Compound & Symmetry & Case & Method & Remark & Result \\
\hline
skutterudite Ru4SrSb12 & - & As-on-Sb substitution (AsSb), on 1 of 24 sublattice sites & PBEsol & - & electronic density of states near the Fermi level (within about 0.4 eV) 0.624 states/eV per atom \\
FeZn6 & Fm-3m & Ni substituting for Fe, 1 in 4 & OFR2 & - & electronic density of states near the Fermi level (within about 0.4 eV) 0.365 states/eV per atom; spin polarisation near the Fermi level -6.57 %; net magnetic moment of the simulation cell (spin only) 5.306 μ_B; largest on-site spin moment 1.874 μ_B \\
orthorhombic Cu3RuLa4 & Pmm2, orthorhombic & - & PBEsol & - & electronic density of states near the Fermi level (within about 0.4 eV) 0.878 states/eV per atom \\
monoclinic AlGa5N5As & Cm, monoclinic & - & r²SCAN & - & electronic density of states near the Fermi level (within about 0.4 eV) 0.036 states/eV per atom \\
tetragonal AlInZrHf & P4mm, tetragonal & Fe-on-Al substitution (FeAl), on 1 of 8 sublattice sites & HSE06 & - & electronic density of states near the Fermi level (within about 0.4 eV) 0.548 states/eV per atom; spin polarisation near the Fermi level 4.73 %; largest on-site spin moment 3.128 μ_B \\
tetragonal Zn2ScLa & P4/mmm, tetragonal & - & r²SCAN & - & electronic density of states near the Fermi level (within about 0.4 eV) 0.860 states/eV per atom \\
W2RuCuAl4 & Pmm2 & - & MS-PBEl & - & electronic density of states near the Fermi level (within about 0.4 eV) 0.515 states/eV per atom \\
tetragonal InCuPd6 & P4/mmm, tetragonal & Pt-on-Pd substitution (PtPd) (next to 2 Cu, 2 In and 8 Pd), on 1 of 24 sublattice sites & HISS & - & electronic density of states near the Fermi level (within about 0.4 eV) 0.529 states/eV per atom \\
rhombohedral NiFe8Y3 & R-3m, rhombohedral & - & HISS & doubtful: the cells may be in different spin or electronic states, so their differences needn't come from the stated change & electronic density of states near the Fermi level (within about 0.4 eV) 0.379 states/eV per atom; spin polarisation near the Fermi level -28.37 % \\
rhombohedral Cu2RhBa & R3m, rhombohedral & Cs-on-Ba substitution (CsBa), on 1 of 8 sublattice sites & r²SCAN & - & electronic density of states near the Fermi level (within about 0.4 eV) 0.518 states/eV per atom \\
cubic SnMn3C & Pm-3m, cubic & Cl-on-C substitution (ClC), on 1 of 7 sublattice sites & PBEsol & - & electronic density of states near the Fermi level (within about 0.4 eV) 0.835 states/eV per atom; spin polarisation near the Fermi level -22.60 %; net magnetic moment of the simulation cell (spin only) 19.31 μ_B; largest on-site spin moment 1.003 μ_B \\
tetragonal ditantalum silicide & I4/mcm, tetragonal & Rh-on-Ta substitution (RhTa), on 1 of 16 sublattice sites & HSE06 & - & electronic density of states near the Fermi level (within about 0.4 eV) 0.425 states/eV per atom \\